DFT results

ScAl (Pm3̄m, #221), Co diffusion via vacancies, Sc-site substitutional–vacancy pair, vacancy also on the Sc site
functional: RPBE on r2SCAN geometries
transition-state cobalt magnetic moment: 0.91 μ_B

Cu (Fm-3m), Co-P pair (Co on Cu's site and P on Cu's site), 108-site supercell, 2.44 Å apart, on lattice sites 2.53 Å apart, sharing 4 host neighbours
functional: r²SCAN
remark: a lower filling of the d orbitals may be missing
atomic magnetic moment of cobalt: 1.68 μ_B
atomic magnetic moment of phosphorus: 0.00 μ_B